1. IrInBi(110) surface [No. 216], thickness t = 6.8 Å: PET-OMAD-S (machine-learned potential) surface energy 0.83 J/m2
2. ZrWN<sub>2</sub> [No. 174]: GGA-PBE lattice constant a 5.290 Å, lattice constant c 5.879 Å
3. WSe<sub>2</sub>, nanosheet: GGA-PBEsol electron affinity 3.46 eV
4. ordered Si<sub>0.125</sub>Ge<sub>0.875</sub> [No. 215]: r²SCAN bulk modulus 75 GPa
5. Ru<sub>3</sub>IrO<sub>8</sub> [No. 47]: MACE-MPA-0 (machine-learned potential) bulk modulus 242 GPa
6. ordered KBr<sub>0.75</sub>Cl<sub>0.25</sub> [No. 221]: GGA-PBEsol highest zone-centre vibration of the computed cell 131.3 cm⁻¹, energy of mixing from KCl and KBr in the Fm-3m structure 6.588 meV/atom
7. PtAl<sub>7</sub> [No. 69]: r²SCAN density of states within about 0.4 eV of the Fermi level 0.305 states/eV per atom
8. CsK<sub>3</sub>Pt<sub>2</sub>C<sub>4</sub> [No. 156]: r²SCAN (remark: doubtful: it includes the strain energy of another functional's geometry) energy of mixing from Cs2PtC2 and K2PtC2 in the P-3m1 structure 21.66 meV/atom
9. MgCd<sub>2</sub>ZnS<sub>4</sub>(11-20) surface [No. 156], thickness t = 10.0 Å: GGA-PBE (remark: doubtful: it includes the strain energy of another functional's geometry) surface energy 0.34 J/m2
10. chlorargyrite (AgCl), (001) face, thickness t = 16.6 Å: DFT-LDA ionization energy 5.75 eV; vs measured: AgCl (Fm-3m): ionisation energy = 6 eV (photoemission threshold)
11. BaSrO2 [P4/mmm]: PW91 (remark: doubtful: it includes the strain energy of another functional's geometry) formation energy -2.59 eV/atom
12. Hf<sub>3</sub>S<sub>4</sub>Se<sub>2</sub>, nanosheet: GGA-PBE lattice constant a 3.688 Å, lattice constant b 19.16 Å, height between the outermost atoms 3.069 Å
13. Cs<sub>3</sub>BiAs<sub>2</sub>F<sub>18</sub> [No. 147]: PET-MAD-S 1.6 (machine-learned potential) formation energy -2.60 eV/atom
14. BiSbSeTe<sub>2</sub>, nanosheet: DFT-LDA electron affinity 4.83 eV
15. NiO(101) surface [No. 131], thickness t = 12.1 Å: r²SCAN theoretical band gap 0.00 eV; vs measured: bulk NiO (phase not stated): band gap = 4.0 eV (charge-transfer gap)
16. polar orthorhombic ZrO<sub>2</sub>(100) surface, thickness t = 13.3 Å: r²SCAN+rVV10 surface energy 1.76 J/m2; vs measured: ZrO2 (monoclinic, P21/c): mean surface energy = 3.4 J/m² (surface enthalpy, anhydrous surface, averaged over facets, calorimetry on nanoparticles)